DFT results

Compound & Space group & Theory & Result \\
\hline
HfNb$_2$Cr$_8$Al & R3m & DFT (r2SCAN) & ρλ product along the least favorable axis 17.0 ×10⁻¹⁶ Ω m² \\
Y$_3$Rh$_2$Ga$_9$ & Immm & DFT (r2SCAN) & ρλ product along the least favorable axis 31.5 ×10⁻¹⁶ Ω m² \\
VNiPt$_6$ & P4/mmm & DFT (r2SCAN) & ρλ product along the least favorable axis 14.6 ×10⁻¹⁶ Ω m² \\
Y2CoSn6 & Cmmm & DFT (r2SCAN) & ρλ product along the least favorable axis 40.6 ×10⁻¹⁶ Ω m² \\
PdTeSe4 & C2/m & r²SCAN+rVV10 & ρλ product along the least favorable axis 190 ×10⁻¹⁶ Ω m² \\
Sr$_5$YZn$_6$ & Cmmm & DFT (r2SCAN) & ρλ product along the least favorable axis 25.4 ×10⁻¹⁶ Ω m² \\
NbMoGaC & P6$_3$mc & DFT (r2SCAN) & ρλ product along the least favorable axis 24.8 ×10⁻¹⁶ Ω m² \\
BaLa$_2$In$_2$ & P4/mbm & DFT (r2SCAN) & ρλ product along the least favorable axis 42.4 ×10⁻¹⁶ Ω m²; transport spin polarization P$_t$ -1 % \\
Ca5GaAl2 & I4/mcm & DFT (r2SCAN) & ρλ product along the least favorable axis 38.2 ×10⁻¹⁶ Ω m²; transport spin polarization P$_t$ 14 % \\
Zr2NbRh5 & Pbam & DFT (r2SCAN) & ρλ product along the least favorable axis 25.7 ×10⁻¹⁶ Ω m² \\
Mg$_2$Cu$_2$Ge & C2/c & DFT (r2SCAN) & ρλ product along the least favorable axis 25.3 ×10⁻¹⁶ Ω m² \\
Y$_2$RhPt$_3$Si$_4$ & P$\bar{4}$m2 & DFT (r2SCAN) & ρλ product along the least favorable axis 22.1 ×10⁻¹⁶ Ω m² \\
Y$_2$Fe$_{15}$Al$_2$ & R$\bar{3}$m & DFT (r2SCAN) & ρλ product along the least favorable axis 18.5 ×10⁻¹⁶ Ω m²; transport spin polarization P$_t$ 67 % \\
CeNiSnH & Pnma & DFT (r2SCAN) & ρλ product along the least favorable axis 46.9 ×10⁻¹⁶ Ω m² \\
Sc$_5$Ru$_4$Pt & P4/mmm & DFT (r2SCAN) & ρλ product along the least favorable axis 11.6 ×10⁻¹⁶ Ω m² \\
La$_3$AgMn$_4$O$_{12}$ & P2 & r²SCAN+U & ρλ product along the least favorable axis 33.5 ×10⁻¹⁶ Ω m²; transport spin polarization P$_t$ 100 % \\
Y3Mg & P4/mmm & DFT (r2SCAN) & ρλ product along the least favorable axis 29.6 ×10⁻¹⁶ Ω m²; transport spin polarization P$_t$ 8 % \\
La$_3$YIn$_2$ & Pmc2$_1$ & DFT (r2SCAN) & ρλ product along the least favorable axis 48.0 ×10⁻¹⁶ Ω m² \\
Y$_3$P$_2$Te & P6$_3$/mmc & r²SCAN+rVV10 & ρλ product along the least favorable axis 950 ×10⁻¹⁶ Ω m² \\
HfVW & Imma & DFT (r2SCAN) & ρλ product along the least favorable axis 11.5 ×10⁻¹⁶ Ω m² \\
La$_4$Ir$_2$Ag & R$\bar{3}$m & r²SCAN+rVV10 & ρλ product along the least favorable axis 24.3 ×10⁻¹⁶ Ω m² \\
Ag$_8$TeSe$_2$ & Cm & DFT (r2SCAN) & ρλ product along the least favorable axis 224 ×10⁻¹⁶ Ω m² \\
Ca2Ag17 & R-3m & DFT (r2SCAN) & ρλ product along the least favorable axis 15.1 ×10⁻¹⁶ Ω m² \\
YMnPd$_6$ & P4/mmm & DFT (r2SCAN) & ρλ product along the least favorable axis 18.8 ×10⁻¹⁶ Ω m² \\